[r2SCAN+rVV10] La3PN (space group No. 11): La 5d orbital occupancy per atom = 1.8, barycentre of the filled part of the La 5d band referenced to the Fermi energy = -2.03 eV, La 4f orbital occupancy per atom = 0.2, barycentre of the filled part of the La 4f band referenced to the Fermi energy = -2.14 eV, P 3p orbital occupancy per atom = 3.7, barycentre of the filled part of the P 3p band referenced to the Fermi energy = -2.50 eV
[r2SCAN+U] Cr2P3O12 (space group No. 14): distance between the nearest phosphorus and oxygen atoms = 1.51 angstrom, distance between the nearest chromium and oxygen atoms = 1.83 angstrom
[DFT (r2SCAN)] La2MgAu3Sn4 (space group P-4m2): average QTAIM atomic volume of La = 24.7 Å^3, average QTAIM atomic volume of Mg = 6.8 Å^3, average QTAIM atomic volume of Au = 27.8 Å^3, average QTAIM atomic volume of Sn = 26.8 Å^3
[DFT (r2SCAN)] Li3Zn2 (space group R-3m): mean Bader charge on lithium atoms = 0.84 e, mean Bader charge on zinc atoms = -1.26 e
[r2SCAN+rVV10] Na4KBr5 (space group No. 12): distance between the nearest sodium and bromine atoms = 2.92 angstrom, distance between the nearest potassium and bromine atoms = 3.14 angstrom
[r2SCAN+U] cubic double perovskite NbCrSr2O6: bulk modulus = 180 GPa
[DFT (r2SCAN)] Fe5Zr (space group No. 191): volume = 13.9 Å³ per atom
[r2SCAN+rVV10] C24H32N10NiO10 (space group No. 2): Ni 3d orbital occupancy per atom = 8.3, barycentre of the filled part of the Ni 3d band referenced to the valence band edge Ev = -1.47 eV, C 2p orbital occupancy per atom = 2.6, barycentre of the filled part of the C 2p band referenced to the valence band edge Ev = -5.63 eV, O 2p orbital occupancy per atom = 4.9, barycentre of the filled part of the O 2p band referenced to the valence band edge Ev = -4.21 eV
[r2SCAN+U] perovskite praseodymium chromite: elastic constant C11 = 265 GPa, elastic constant C12 = 97.9 GPa, elastic constant C13 = 156 GPa, elastic constant C22 = 349 GPa, elastic constant C23 = 132 GPa, elastic constant C33 = 331 GPa
[DFT (r2SCAN)] IrRh2Hf (space group No. 123): distance between the nearest hafnium and iridium atoms = 2.77 angstrom, NN Rh–Rh separation = 2.77 angstrom
[r2SCAN+rVV10] CsYSnBr6 (space group P312): mean Bader charge on cesium atoms = 0.87 e, mean Bader charge on yttrium atoms = 2.09 e, mean Bader charge on tin atoms = 1.22 e, mean Bader charge on bromine atoms = -0.70 e
[DFT (r2SCAN)] BaZn3As3 (space group Pm-3n): interband contribution to ε2 at 3 eV = 14, interband contribution to ε2 at 5 eV = 5.7
[DFT (r2SCAN)] Pu4C2Cl5 (space group Immm): Cl 3p orbital occupancy per atom = 5.2, barycentre of the filled part of the Cl 3p band referenced to the Fermi energy = -5.82 eV
[DFT (r2SCAN)] Sr2GeSi2 (space group No. 12): CIELAB lightness L* = 70, CIELAB a* = -1, CIELAB yellow-blue coordinate b* = -1, chroma (C*ab) = 1
[DFT (r2SCAN)] LaAuC2O6 (space group No. 15): formation energy = -1.87 eV atom⁻¹
[DFT (r2SCAN)] AlFe8Nb3 (space group No. 156): bulk modulus = 162 GPa